DFT results

Crystal; Space group; Functional; Theoretical E_gap [eV]
Sc5Se2; C2/c; r2SCAN meta-GGA; 0.00
AgCdInSe3; C222_1; r2SCAN meta-GGA; 0.53